Relaxed structures from a DFT study of Br on As's site in GaAlAs2 (P-4m2)

They can include metastable forms and reference structures, such as a clean host or a free molecule. Learned potentials proposed many of the starting structures, and made any amorphous part.

A periodic cell (Al12As23BrGa12, charge +2), relaxed in r2SCAN with forces of up to 0.14 eV/Å left:
48
Lattice="-4.0142 -8.0284 -5.6691 4.0142 -8.0284 5.6691 -8.0284 4.0142 5.6691" pbc="T T T"
Al -6.192 -6.021 -2.688
As -2.047 -12.04 -1.45
As -6.014 -8.054 -1.409
As -2.016 -8.056 -1.401
As -6.009 -3.991 -1.398
As -2.018 -3.986 -1.403
Ga -4.031 -12.015 0.011
Ga -4.019 -8.018 0.026
Ga -8.025 -4.03 0.026
Ga -4.011 -4.027 0.037
As -4.016 -10.028 1.425
As -8.016 -6.034 1.415
As -3.995 -6.027 1.433
As 0.001 -6.02 1.425
As -8.027 -2.003 1.405
As -4.024 -2.012 1.424
Br 0.001 -14.048 1.489
As -0.007 -10 1.453
As -0.01 -2.047 1.451
Al -6.037 -10.033 2.806
Al -2.033 -10.027 2.847
Al -10.015 -6.007 2.81
Al -6.007 -6.004 2.82
Al -1.995 -6.02 2.847
Al -6.021 -2.013 2.843
Al -2.036 -2.017 2.839
Al -9.857 -2.007 2.986
As -5.982 -12.042 4.217
As -5.978 -8.032 4.223
As -2.005 -8.028 4.25
As 1.965 -8.027 4.216
As -6.019 -4.018 4.243
As -2 -4.015 4.244
As -6.017 -0.001 4.235
Ga -8.025 -7.706 5.445
Ga -8.029 3.683 5.44
Ga -0.017 -8.053 5.681
Ga -3.995 -8.007 5.683
Ga -8.009 -3.988 5.668
Ga -4.008 -4.013 5.654
Ga -8.008 -0.025 5.664
Ga -4.026 -0.008 5.668
As -3.999 -6.008 7.079
As 0.015 -6.021 7.06
As -4.012 -2.014 7.072
Al -5.995 -6.033 8.478
Al -1.994 -6.041 8.483
Al -6.002 -2.004 8.471

A periodic cell (Al12As23BrGa12), relaxed in r2SCAN:
48
Lattice="-4.0142 -8.0284 -5.6691 4.0142 -8.0284 5.6691 -8.0284 4.0142 5.6691" pbc="T T T"
Al -6.158 -6.016 -2.725
As -2.046 -12.042 -1.466
As -1.999 -8.063 -1.423
As -6.017 -8.05 -1.418
As -5.99 -3.99 -1.406
As -2.001 -4.019 -1.39
Ga -4.003 -8.02 -0.004
Ga -8.018 -3.996 -0.005
Ga -3.992 -4.01 0.026
Ga 0.008 -4.087 0.058
As -3.983 -10.02 1.4
As -0.007 -6.094 1.435
As -8.031 -6.015 1.397
As -4.002 -6.024 1.423
As -0.024 -2.055 1.442
As -8.04 -1.984 1.414
As -4.03 -1.995 1.427
Br -0.009 -14.068 1.547
As 0.085 -10.051 1.49
Al -6.003 -10.016 2.793
Al -1.985 -10.034 2.823
Al -10.055 -6.023 2.786
Al -6.025 -5.987 2.806
Al -6.031 -1.978 2.849
Al -2.009 -2.02 2.822
Al -2.002 -6.042 2.853
Al -9.916 -2.007 2.959
As -5.997 -8.009 4.201
As -6.036 -4.001 4.228
As -2.003 -4.014 4.228
As -5.963 -11.912 4.257
As -2.026 -8.049 4.253
As 1.937 -7.942 4.295
As -6.03 0.014 4.257
Ga -8.015 2.848 4.81
Ga -8.041 -7.732 5.463
Ga -4.013 -4.01 5.623
Ga -4.016 -7.995 5.667
Ga -0.031 -8.007 5.69
Ga -8.011 -4.057 5.689
Ga -0.014 -4.01 5.678
Ga -4.029 -0.011 5.665
As -3.987 -5.984 7.038
As -0.042 -6.009 7.117
As -4.01 -2.017 7.076
Al -6.019 -2.034 8.489
Al -5.867 -5.964 8.609
Al -2.076 -5.942 8.59

A periodic cell (Al12As23BrGa12, charge -2), relaxed in r2SCAN with forces of up to 0.11 eV/Å left:
48
Lattice="-4.0142 -8.0284 -5.6691 4.0142 -8.0284 5.6691 -8.0284 4.0142 5.6691" pbc="T T T"
Br -4.502 -6.823 -4.023
Al -1.978 -10.062 -2.726
Al -6.315 -6.102 -2.644
As -2.035 -7.829 -1.624
As -5.986 -4 -1.453
As -2.034 -3.982 -1.504
As -6.116 -8.1 -1.29
As -1.754 -12.066 -1.241
Ga -3.952 -7.973 -0.074
Ga -0.067 -7.988 -0.093
Ga -3.899 -12.05 -0.021
Ga -0.028 -4.099 -0.001
Ga -8.013 -3.963 -0.027
Ga -3.966 -3.993 -0.03
As -3.958 -9.992 1.348
As 0.029 -9.958 1.369
As 0.034 -6.067 1.424
As -8.043 -5.978 1.419
As -3.978 -5.982 1.396
As -4.005 -1.994 1.412
As -8.017 -1.945 1.373
As 0.026 -2.143 1.514
Al -10.261 -1.673 2.4
Al -5.948 -9.955 2.783
Al -1.959 -10.018 2.771
Al -1.971 -6.013 2.821
Al -6.001 -5.941 2.782
Al -6.019 -1.958 2.82
Al 1.995 -9.898 2.862
Al 2.02 -5.965 2.915
Al -1.999 -2.022 2.857
As -5.93 -7.939 4.135
As -1.95 -8.029 4.211
As -6.02 -3.961 4.216
As -5.976 -11.848 4.269
As 1.968 -7.94 4.313
As -1.964 -4.025 4.255
As -6.022 0.013 4.262
Ga -8.012 2.801 4.852
Ga -3.954 -7.988 5.576
Ga -0.003 -7.981 5.709
Ga -4 -4.015 5.65
Ga -4.084 -0.039 5.78
Ga -7.453 -8.167 6.1
As -4.048 -6.001 7.052
As -4.019 -2.05 7.146
As -0.153 -5.99 7.15
Al -2.17 -5.912 8.634

A periodic cell (Al12As23BrGa12, charge -4), relaxed in r2SCAN with forces of up to 0.16 eV/Å left:
48
Lattice="-4.0142 -8.0284 -5.6691 4.0142 -8.0284 5.6691 -8.0284 4.0142 5.6691" pbc="T T T"
Ga -4.401 -7.817 -5.069
Al -5.389 -6.342 -2.826
Al -2.694 -6.034 -2.689
As -2.05 -8.094 -1.462
As -6.009 -4.14 -1.479
As -2.02 -3.998 -1.454
As -2.02 -12.165 -1.443
As -6.039 -8.228 -1.36
Ga -4.015 -3.987 -0.057
Ga -8.058 -3.943 -0.056
Ga -4.014 -8.153 0.026
Ga -0.041 -8.008 -0.012
Ga -0.028 -4.049 -0.004
As -8.024 -6.018 1.341
As -3.981 -6.026 1.327
As 0 -9.99 1.414
As -0.029 -6.037 1.42
As -0.002 -2.12 1.437
As -4.008 -2.041 1.449
As -4.001 -10.166 1.456
As -8.182 -2.061 1.571
Al -5.991 -5.963 2.737
Al 1.999 -10.008 2.829
Al -10.002 -6.13 2.848
Al -2.038 -6.118 2.838
Al -6.061 -1.999 2.805
Al -6.003 -10.127 2.88
Al -1.969 -10.116 2.871
Al 1.966 -6.104 2.856
Al -1.978 -2.171 2.874
As -5.75 -7.998 4.005
As -6.017 -3.982 4.238
As -6.031 -0.009 4.245
As -2.001 -8.102 4.294
As 2.02 -8.057 4.288
As -1.994 -4.158 4.296
As -6.206 -12.025 4.406
Ga -7.934 -6.8 4.668
Ga -4.003 -8.121 5.74
Ga 0.024 -8.019 5.707
Ga 0.074 -4.158 5.718
Ga -4.018 -4.054 5.684
Ga -4.023 -0.059 5.688
Br -7.299 -9.187 6.48
As -3.972 -6.043 7.123
As -4.03 -2.061 7.13
As 0.211 -6.094 7.245
Al -1.927 -5.947 8.589

A periodic cell (Al12As23BrGa12, charge -4, atomic moments summing to 0.8 μB), relaxed in r2SCAN with forces of up to 0.11 eV/Å left:
48
Lattice="-4.0142 -8.0284 -5.6691 4.0142 -8.0284 5.6691 -8.0284 4.0142 5.6691" pbc="T T T"
Ga -4.077 -7.754 -4.872
Al -5.55 -6.313 -3.033
Al -2.453 -6.281 -3.044
Al -2.005 -10.174 -2.824
As -5.956 -4.173 -1.529
As -2.01 -4.158 -1.545
As -2.026 -12.165 -1.438
As -6.02 -8.167 -1.419
As -2.016 -8.128 -1.432
Ga -8.001 -4.053 -0.125
Ga -3.972 -4.072 -0.069
Ga -0.05 -4.025 -0.05
Ga -4.005 -8.135 0.004
Ga -0.022 -7.853 -0.011
Br 0.064 -12.782 1.256
As -3.978 -10.148 1.428
As -8.034 -6.061 1.358
As -4.025 -6.067 1.389
As -8.148 -2.11 1.43
As -4.011 -2.067 1.394
As -0.016 -2.128 1.441
As 0.064 -9.738 1.497
As -0.003 -5.941 1.45
Al -1.946 -10.101 2.846
Al -6.053 -6.058 2.837
Al -2.033 -6.105 2.835
Al -6.062 -2.021 2.77
Al -5.968 -10.146 2.87
Al 2.035 -10.005 2.932
Al 2.004 -6.136 2.894
Al -1.998 -2.153 2.855
As -5.886 -8.094 4.161
As -6.022 -3.987 4.227
As -6.025 -0.033 4.218
As -1.987 -8.098 4.283
As -2.029 -4.14 4.293
As -6.142 -12.056 4.371
As 2.179 -8.039 4.413
Ga -7.999 -6.732 4.805
Ga -4.003 -8.107 5.703
Ga 0.077 -8.04 5.664
Ga -4.037 -4.073 5.702
Ga 0.047 -4.139 5.68
Ga -4.004 -0.08 5.665
As -3.988 -6.073 7.135
As -4.014 -2.075 7.128
As 0.144 -6.097 7.178
Al -1.938 -5.979 8.552

A periodic cell (Al12As23BrGa12, charge -3, atomic moments summing to 0.5 μB), relaxed in r2SCAN with forces of up to 0.12 eV/Å left:
48
Lattice="-4.0142 -8.0284 -5.6691 4.0142 -8.0284 5.6691 -8.0284 4.0142 5.6691" pbc="T T T"
Br -4.749 -6.879 -4.151
Al -1.983 -10.059 -2.72
Al -6.358 -6.089 -2.653
As -2.02 -7.834 -1.616
As -5.969 -3.997 -1.451
As -1.958 -3.975 -1.495
As -1.791 -12.071 -1.266
As -6.11 -8.081 -1.281
Ga -3.942 -7.953 -0.075
Ga -0.058 -8.041 -0.076
Ga -3.917 -3.964 -0.058
Ga -3.914 -12.041 -0.02
Ga -0.003 -4.102 0.022
Ga -7.983 -3.931 0
Ga -8.076 -8.052 0.14
As 0.015 -10.054 1.339
As -3.948 -9.975 1.345
As 0.041 -6.089 1.421
As -8.023 -5.961 1.444
As -3.959 -5.953 1.382
As -3.968 -1.974 1.409
As -7.961 -1.92 1.401
As 0.043 -2.143 1.5
Al -10.232 -1.709 2.441
Al -1.942 -10.02 2.767
Al -5.922 -9.929 2.8
Al 1.96 -9.94 2.813
Al -1.96 -6.006 2.82
Al -5.967 -5.938 2.79
Al -5.973 -1.939 2.825
Al 2.015 -5.974 2.911
Al -1.97 -1.994 2.85
As -1.945 -8.027 4.206
As -5.936 -7.921 4.15
As -1.97 -4.007 4.247
As -6.011 -3.95 4.215
As -5.961 -11.804 4.311
As 1.939 -7.986 4.258
As -5.994 0.023 4.283
Ga -8.029 2.809 4.844
Ga -3.953 -7.982 5.575
Ga -3.999 -4.003 5.647
Ga -0.002 -7.954 5.716
Ga -7.55 -8.354 6.079
As -4.053 -5.992 7.042
As -0.225 -5.963 7.17
As -4.003 -2.046 7.163
Al -2.231 -5.883 8.689

A periodic cell (Al12As23BrGa12, charge +1, atomic moments summing to 0.4 μB), relaxed in r2SCAN:
48
Lattice="-4.0142 -8.0284 -5.6691 4.0142 -8.0284 5.6691 -8.0284 4.0142 5.6691" pbc="T T T"
Al -6.158 -6.016 -2.71
As -2.047 -12.045 -1.466
As -2.01 -8.053 -1.42
As -6.013 -8.05 -1.413
As -5.999 -3.992 -1.395
As -2.009 -3.993 -1.394
Ga -4.007 -8.026 0.01
Ga 0.01 -4.066 0.029
Ga -8.016 -4.014 0.018
Ga -3.999 -4.02 0.037
As -4 -10.032 1.408
As -0.008 -6.07 1.422
As -8.024 -6.028 1.406
As -4.001 -6.032 1.429
As -8.04 -1.995 1.414
As -4.03 -2.007 1.432
Br 0.002 -14.025 1.537
As 0.022 -10.038 1.454
As -0.019 -2.068 1.454
Al -6.02 -10.023 2.794
Al -2.013 -10.037 2.836
Al -10.032 -6.013 2.799
Al -6.018 -6.001 2.816
Al -1.999 -6.035 2.848
Al -2.027 -2.019 2.837
Al -6.032 -1.999 2.853
Al -9.906 -1.995 2.966
As -5.939 -11.999 4.201
As -5.986 -8.028 4.214
As -2.014 -8.041 4.25
As 1.929 -8.001 4.212
As -6.024 -4.016 4.241
As -2.005 -4.02 4.236
As -6.028 0.009 4.246
Ga -8.021 3.191 5.062
Ga -8.035 -7.751 5.46
Ga -4.007 -4.022 5.65
Ga -4.003 -8.006 5.676
Ga -0.018 -8.044 5.681
Ga -8.017 -4.031 5.67
Ga -0.014 -4.004 5.669
Ga -4.028 -0.009 5.661
As -3.991 -6.006 7.075
As 0.011 -6.028 7.069
As -4.011 -2.015 7.07
Al -5.965 -6.01 8.517
Al -1.999 -6.006 8.514
Al -6.014 -2.014 8.466

A periodic cell (Al12As23BrGa12), relaxed in r2SCAN:
48
Lattice="-4.0142 -8.0284 -5.6691 4.0142 -8.0284 5.6691 -8.0284 4.0142 5.6691" pbc="T T T"
Br -4.016 -6.076 -3.294
Al -2.076 -9.986 -2.879
Al -6.308 -6.034 -2.468
Al -1.727 -6.012 -2.42
As -2.083 -12.065 -1.569
As -6.091 -8.116 -1.283
As -1.948 -8.126 -1.301
As -6.087 -3.954 -1.278
As -1.97 -3.916 -1.29
Ga -4.008 -8.043 0.041
Ga 0.041 -8.249 0.096
Ga -8.109 -4.008 0.091
Ga -4.021 -4.014 0.072
Ga 0.03 -3.839 0.093
As 0.029 -10.422 1.33
As -0.054 -6.047 1.331
As -0.011 -1.675 1.337
As -3.935 -10.081 1.382
As -4.018 -6.04 1.448
As -8.057 -6.038 1.453
As -8.089 -1.991 1.481
As -4.035 -2.006 1.48
Al -5.925 -10.074 2.757
Al -1.927 -10.109 2.802
Al 1.891 -6.07 2.76
Al -6.033 -6.033 2.836
Al -1.986 -6.045 2.837
Al -1.965 -1.978 2.816
Al -6.05 -2.025 2.892
As 1.916 -8.087 4.123
As -5.969 -12.056 4.179
As -5.967 -8.078 4.154
As -1.982 -8.082 4.221
As -1.975 -4.016 4.218
As -6.028 -4.057 4.272
As -6.031 0 4.282
Ga -8.069 -11.462 5.318
Ga -8.056 -8.683 5.31
Ga -4.009 -8.059 5.635
Ga -3.987 -4.035 5.649
Ga 0.037 -4.039 5.632
Ga 0.011 -8.082 5.662
Ga -4.077 -0.069 5.775
As -3.981 -6.061 7.054
As 0.056 -6.052 7.079
As -4.028 -2.084 7.144
Al -6.033 -6.109 8.421
Al -1.983 -6.058 8.483

A periodic cell (Al12As23BrGa12), relaxed in r2SCAN with forces of up to 0.13 eV/Å left:
48
Lattice="-4.0142 -8.0284 -5.6691 4.0142 -8.0284 5.6691 -8.0284 4.0142 5.6691" pbc="T T T"
Al -5.994 -6.392 -3.105
As -5.955 -4.233 -1.644
As -1.987 -12.016 -1.465
As -1.969 -7.997 -1.454
As -6.02 -8.156 -1.416
As -1.894 -3.941 -1.415
Ga -8.006 -4.079 -0.199
Ga -4 -4.044 -0.13
Ga -4.002 -8.043 -0.03
Ga -0.88 0.104 0.704
As -3.958 -6.011 1.331
As -7.872 -2.057 1.301
As -3.938 -2.034 1.317
As -4.004 -10.064 1.375
As 0.048 -9.902 1.381
As -7.988 -6.014 1.355
As 0.057 -5.96 1.398
Br 0.503 -13.448 1.474
As 0.025 -2.043 1.459
Al -5.957 -5.97 2.72
Al -1.993 -10.155 2.756
Al -5.998 -10.129 2.842
Al -1.976 -6.083 2.768
Al -9.982 -5.974 2.782
Al -1.985 -2.146 2.848
Al -5.906 -1.981 2.763
Al -9.653 -1.933 2.927
As -2.04 -8.118 4.135
As -5.905 -7.989 4.105
As 1.965 -8.005 4.211
As -2.004 -4.132 4.233
As -5.973 -3.99 4.178
As -5.961 0.018 4.196
As -6.189 -11.999 4.389
Ga -7.919 -7.569 5.336
Ga -3.971 -8.023 5.64
Ga -0.085 -8.025 5.575
Ga 0.007 -4.035 5.646
Ga -7.962 -3.902 5.623
Ga -4.003 -4.04 5.65
Ga -3.993 -0.034 5.677
Ga -7.932 0.051 5.655
As -0.072 -6.038 7.044
As -3.983 -6.031 7.065
As -3.984 -2.042 7.073
Al -5.964 -5.985 8.472
Al -5.969 -2.006 8.481
Al -2.02 -5.909 8.566

A periodic cell (Al12As23BrGa12, charge -1, atomic moments summing to 0.5 μB), relaxed in r2SCAN with forces of up to 0.11 eV/Å left:
48
Lattice="-4.0142 -8.0284 -5.6691 4.0142 -8.0284 5.6691 -8.0284 4.0142 5.6691" pbc="T T T"
Br -4.051 -6.409 -3.914
Al -6.178 -6.054 -2.668
As -1.994 -12.009 -1.47
As -6.044 -8.075 -1.353
As -1.97 -8.065 -1.393
As -5.98 -3.983 -1.422
As -1.993 -3.992 -1.437
Ga -3.968 -12.037 -0.017
Ga -3.986 -8.009 0.012
Ga 0.004 -4.062 0.042
Ga -8.011 -3.968 -0.015
Ga -3.966 -3.991 -0.004
As 0.082 -10.056 1.427
As -3.959 -10.023 1.393
As 0.006 -6.064 1.423
As -8.034 -5.986 1.394
As -3.984 -5.988 1.409
As -8.053 -1.954 1.407
As -4.024 -1.987 1.424
As -0.025 -2.031 1.431
Al -5.969 -9.977 2.786
Al -1.942 -10.023 2.795
Al -10.058 -6.014 2.797
Al -6.01 -5.953 2.785
Al -1.985 -6.029 2.846
Al 1.998 -6.006 2.838
Al -6.035 -1.959 2.84
Al -2.002 -2.013 2.831
Al -9.925 -2.026 2.975
As -5.978 -7.954 4.134
As -2.003 -8.045 4.243
As -6.031 -3.975 4.222
As -1.982 -4.009 4.236
As -5.957 -11.879 4.252
As 1.942 -7.933 4.281
As -6.019 0.032 4.256
Ga -8.015 2.848 4.777
Ga -7.969 -7.993 5.593
Ga -4.028 -7.977 5.61
Ga -4.004 -3.996 5.618
Ga -0.017 -7.996 5.69
Ga -7.998 -4.052 5.707
Ga -4.045 -0.02 5.712
As -3.99 -5.978 7.025
As -0.032 -5.999 7.125
As -4.01 -2.028 7.105
Al -5.923 -5.935 8.549
Al -2.081 -5.918 8.587

A periodic cell (Al12As23BrGa12, charge -1, atomic moments summing to 0.5 μB), relaxed in r2SCAN:
48
Lattice="-4.0142 -8.0284 -5.6691 4.0142 -8.0284 5.6691 -8.0284 4.0142 5.6691" pbc="T T T"
Al -6.136 -5.987 -2.732
Al -1.954 -5.999 -2.712
As -2.102 -12.134 -1.417
As -6.038 -8.029 -1.426
As -2.037 -8.024 -1.404
As -6.019 -3.951 -1.416
As -2.02 -3.967 -1.399
Ga -4.033 -7.971 0.011
Ga -8.034 -3.998 -0.013
Ga -4.018 -4 0.026
Ga -0.036 -8.009 0.058
Ga -0.02 -4.001 0.062
As -0.015 -10.052 1.436
As -4.014 -10.013 1.376
As -8.048 -6.004 1.362
As -0.059 -6.006 1.442
As -8.074 -1.992 1.427
As -4.042 -1.979 1.427
As -4.088 -5.984 1.456
As 0.032 -2.002 1.486
Br -0.023 -13.993 1.589
Al -6.017 -9.987 2.77
Al -2.012 -9.995 2.811
Al 1.994 -9.999 2.829
Al -2.06 -5.999 2.844
Al 1.965 -6.008 2.804
Al -2.015 -1.995 2.815
Al -9.956 -6.069 2.912
Al -6.131 -6.028 2.906
Al -6.057 -1.982 2.851
As -5.954 -11.962 4.176
As -5.966 -8.084 4.232
As 1.918 -7.99 4.207
As -2.059 -3.991 4.237
As -6.07 0.023 4.244
As -2.027 -8.009 4.251
As -6.08 -3.965 4.257
Ga -8.058 -6.871 4.789
Ga -8.029 3.168 5.029
Ga -4.065 -3.983 5.643
Ga -4.053 0.019 5.637
Ga -4.02 -8.01 5.665
Ga -0.027 -8.008 5.674
Ga -0.046 -4.01 5.654
As -4.034 -5.988 7.062
As -0.029 -6.013 7.101
As -4.044 -1.982 7.074
Al -2.057 -5.984 8.53

A periodic cell (Al12As23BrGa12), relaxed in r2SCAN with forces of up to 0.11 eV/Å left:
48
Lattice="-4.0142 -8.0284 -5.6691 4.0142 -8.0284 5.6691 -8.0284 4.0142 5.6691" pbc="T T T"
Br -4.452 -6.7 -4.012
Al -1.951 -10.042 -2.731
Al -6.379 -6.108 -2.611
As -2.04 -7.828 -1.607
As -2.041 -3.938 -1.458
As -6.018 -4.009 -1.45
As -1.761 -12.047 -1.257
As -6.109 -8.115 -1.31
Ga -3.899 -12.025 -0.054
Ga -3.965 -7.992 -0.056
Ga -0.027 -4.087 -0.023
Ga -8.027 -4.029 0.003
Ga -4.006 -4.015 -0.013
As -8.006 -1.985 1.344
As -3.994 -10.019 1.369
As -0.017 -9.934 1.351
As -8.036 -6.022 1.423
As -3.988 -6.004 1.394
As 0.029 -6.041 1.411
As -4.026 -2.016 1.413
As 0.026 -2.145 1.48
Al -10.16 -1.636 2.466
Al -6.005 -10.003 2.781
Al -1.992 -10.031 2.774
Al 1.946 -9.959 2.784
Al -5.998 -5.987 2.788
Al -1.978 -6.003 2.803
Al -6.037 -1.999 2.82
Al -2.035 -2.029 2.842
Al 2.024 -5.928 2.891
As -5.913 -7.995 4.143
As -6.001 -12.034 4.203
As -1.928 -8.026 4.184
As 1.978 -8.005 4.228
As -6.015 -3.999 4.213
As -1.967 -4.028 4.249
As -6.042 0.003 4.233
Ga -8.041 3.551 5.428
Ga -3.923 -8.03 5.56
Ga -8.086 -3.948 5.558
Ga 0.006 -8.051 5.682
Ga -4.005 -4.027 5.652
Ga -4.086 -0.048 5.75
Ga -7.317 -8.115 6.174
As -4.06 -6.045 7.046
As -0.082 -6.017 7.054
As -4.039 -2.058 7.118
Al -2.071 -6.035 8.463

A periodic cell (Al12As23BrGa12, charge -1, atomic moments summing to 0.4 μB), relaxed in r2SCAN:
48
Lattice="-4.0142 -8.0284 -5.6691 4.0142 -8.0284 5.6691 -8.0284 4.0142 5.6691" pbc="T T T"
Br -4.478 -6.793 -4.026
Al -1.967 -10.05 -2.721
Al -6.315 -6.099 -2.639
As -2.045 -7.825 -1.614
As -2.043 -3.955 -1.482
As -5.995 -4.001 -1.447
As -6.112 -8.098 -1.296
As -1.759 -12.057 -1.247
Ga -3.96 -7.985 -0.058
Ga -3.9 -12.042 -0.035
Ga -0.037 -4.089 -0.008
Ga -8.002 -4.002 0.003
Ga -3.984 -3.997 -0.012
As -3.977 -10.007 1.361
As -0.007 -9.949 1.351
As 0.027 -6.056 1.416
As -8.041 -6.002 1.432
As -3.985 -5.992 1.4
As -8.024 -1.965 1.366
As -4.018 -2 1.422
As 0.024 -2.148 1.507
Al -10.236 -1.659 2.433
Al -5.977 -9.963 2.78
Al -1.978 -10.02 2.78
Al 1.954 -9.93 2.811
Al -6 -5.965 2.794
Al -1.976 -6.004 2.816
Al -6.037 -1.971 2.826
Al 2.02 -5.938 2.896
Al -2.02 -2.016 2.859
As -5.942 -11.945 4.208
As -5.923 -7.965 4.157
As -1.94 -8.022 4.204
As 1.961 -7.976 4.243
As -6.019 -3.975 4.218
As -1.966 -4.022 4.256
As -6.042 0.02 4.25
Ga -8 3.11 5.068
Ga -3.937 -8.003 5.584
Ga -8.096 -3.959 5.564
Ga 0.009 -8.021 5.693
Ga -4.003 -4.017 5.656
Ga -4.089 -0.034 5.758
Ga -7.413 -8.154 6.142
As -4.05 -6.015 7.063
As -0.099 -6.013 7.096
As -4.028 -2.043 7.13
Al -2.091 -5.97 8.537

A periodic cell (Al24As47BrGa24, charge +2), relaxed in r2SCAN:
96
Lattice="8.0284 0 -11.3381 4.0142 12.0426 -5.6691 8.0284 4.0142 11.3381" pbc="T T T"
As 10.045 8.033 -12.764
As 10.049 12.015 -12.736
As 14.048 12.015 -12.736
Ga 12.052 8.041 -11.342
Ga 12.05 12.046 -11.3
As 12.065 6.039 -9.916
As 8.038 6.074 -9.886
As 8.046 10.043 -9.917
As 12.047 10.032 -9.91
As 16.044 14.047 -9.926
Br 8.033 2.007 -9.823
Al 10.075 6.032 -8.504
Al 10.047 10.035 -8.495
Al 14.055 10.037 -8.502
Al 14.058 14.049 -8.489
Al 10.218 2.008 -8.351
As 6.035 4.043 -7.07
As 10.034 4.043 -7.065
As 6.032 8.027 -7.094
As 10.044 8.027 -7.09
As 14.054 8.031 -7.096
As 6.069 12.043 -7.116
As 10.039 12.045 -7.09
As 14.05 12.04 -7.093
Ga 12.071 4.017 -5.656
Ga 8.041 8.017 -5.674
Ga 12.055 8.026 -5.675
Ga 8.058 12.013 -5.653
Ga 12.048 12.046 -5.674
Ga 16.053 12.032 -5.682
Ga 8.035 4.01 -5.63
As 12.036 10.036 -4.264
As 16.06 10.033 -4.255
As 12.036 14.048 -4.255
As 4.018 2.007 -4.245
As 8.034 2.007 -4.228
As 4.035 6.012 -4.248
As 8.038 6.025 -4.24
As 12.044 6.025 -4.246
As 4.022 9.982 -4.217
As 8.048 10.017 -4.246
As 16.043 14.03 -4.249
Al 14.071 6.019 -2.875
Al 14.041 10.059 -2.87
Al 6.019 2.008 -2.825
Al 6.035 6.022 -2.827
Al 10.045 6.022 -2.828
Al 6.058 10.023 -2.834
Al 10.052 10.031 -2.829
Al 14.035 14.049 -2.84
Al 18.037 14.043 -2.844
Al 10.044 14.05 -2.832
As 14.012 8.028 -1.453
As 2.056 4.016 -1.448
As 6.027 4.014 -1.42
As 10.037 4.018 -1.419
As 14.008 4.014 -1.449
As 6.027 8.029 -1.42
As 10.04 8.026 -1.42
As 10.036 12.042 -1.431
As 14.047 12.043 -1.43
Ga 16.059 8.38 -0.239
Ga 4.044 4.044 0.016
Ga 8.032 4.013 0.004
Ga 12.02 3.984 0.015
Ga 8.034 8.026 0.001
Ga 12.025 8.059 0.01
Ga 8.054 12.032 0.012
Ga 12.04 12.049 -0.015
Ga 16.056 12.083 -0.027
As 4.017 2.007 1.399
As 8.04 6.021 1.415
As 12.048 6.023 1.396
As 8.026 10.028 1.42
As 12.032 10.053 1.419
As 12.045 14.05 1.41
Al 6.044 6.028 2.837
Al 10.035 6.024 2.834
Al 10.027 10.038 2.831
Al 14.025 10.045 2.825
Al 10.028 14.027 2.801
Al 14.057 14.027 2.804
Al 13.879 6.021 2.982
As 6.023 4.017 4.237
As 10.038 4.014 4.236
As 10.039 8.032 4.239
As 10.033 12.045 4.24
Ga 12.044 15.706 5.433
Ga 8.03 4.006 5.648
Ga 12.042 12.002 5.644
Ga 12.023 4.015 5.673
Ga 8.028 8.039 5.652
Ga 12.024 8.026 5.673
As 8.032 6.021 7.057
Al 10.018 6.022 8.466
Al 10.045 10.061 8.473

A periodic cell (Al24As47BrGa24), relaxed in r2SCAN:
96
Lattice="8.0284 0 -11.3381 4.0142 12.0426 -5.6691 8.0284 4.0142 11.3381" pbc="T T T"
As 10.029 8.025 -12.766
As 10.042 12.004 -12.746
As 14.043 12.005 -12.747
Ga 12.044 8.04 -11.359
Ga 12.044 12.042 -11.315
As 12.057 6.038 -9.922
As 8.026 6.058 -9.883
As 7.99 10.019 -9.892
As 12.044 10.028 -9.913
As 16.104 14.032 -9.886
Br 8.032 1.998 -9.811
Al 10.064 6.027 -8.502
Al 10.021 10.034 -8.521
Al 14.059 10.04 -8.508
Al 14.078 14.048 -8.505
Al 10.152 2.002 -8.376
As 6.038 4.038 -7.077
As 10.039 4.035 -7.062
As 6.013 8.024 -7.076
As 10.03 8.033 -7.1
As 14.057 8.036 -7.095
As 10.074 12.029 -7.088
As 14.069 12.043 -7.092
As 6.109 12.117 -7.077
Ga 8.021 8.016 -5.681
Ga 12.039 8.028 -5.691
Ga 8.071 12.038 -5.679
Ga 12.07 12.04 -5.674
Ga 16.075 12.034 -5.679
Ga 8.034 4.015 -5.631
Ga 12.067 3.992 -5.636
Ga 4.017 7.974 -5.612
As 4.027 1.986 -4.265
As 12.032 6.035 -4.266
As 8.036 10.027 -4.26
As 12.038 10.03 -4.258
As 16.055 14.051 -4.26
As 8.036 2.005 -4.228
As 4.026 5.948 -4.23
As 8.035 6.026 -4.229
As 4.02 9.999 -4.212
As 16.06 10.031 -4.247
As 12.032 14.037 -4.237
Al 14.038 6.012 -2.865
Al 6.022 10.008 -2.854
Al 14.047 10.056 -2.858
Al 18.07 14.03 -2.861
Al 6.016 1.992 -2.826
Al 6.024 6 -2.818
Al 10.047 6.016 -2.821
Al 10.033 10.028 -2.842
Al 14.054 14.048 -2.845
As 14.005 8.031 -1.45
As 2.039 4.002 -1.44
As 6.013 3.996 -1.407
As 10.005 4.008 -1.415
As 13.964 4.102 -1.405
As 6.036 8.017 -1.42
As 10.043 8.028 -1.415
As 10.026 12.03 -1.43
As 14.058 12.043 -1.433
Ga 16.05 8.342 -0.218
Ga 4.024 4.024 0.025
Ga 8.015 3.997 0.01
Ga 12.006 4.022 -0.003
Ga 8.034 8.014 0.007
Ga 12.029 8.061 0.026
Ga 8.038 12.052 0.015
Ga 12.042 12.07 -0.029
Ga 16.059 12.075 -0.008
Ga 16.045 16.021 0.013
As 4.007 2.002 1.425
As 8.044 6.009 1.429
As 12.058 6.034 1.422
As 8.033 10.029 1.413
As 12.028 10.069 1.422
As 12.046 14.059 1.382
Al 6.034 6.029 2.837
Al 10.049 6.024 2.846
Al 10.023 10.052 2.849
Al 14.025 10.054 2.841
Al 6.016 2.009 2.854
Al 10.12 14.099 2.908
Al 13.981 14.094 2.896
Al 13.937 6.015 2.961
As 6.02 4.027 4.245
As 10.047 4.012 4.235
As 10.037 8.031 4.244
As 10.053 12.041 4.266
Ga 12.042 14.928 4.827
Ga 8.036 4.01 5.646
Ga 8.031 8.028 5.669
Ga 12.038 7.99 5.667
As 8.03 6.018 7.081
Al 10.048 6.002 8.475
Al 10.042 10.04 8.492
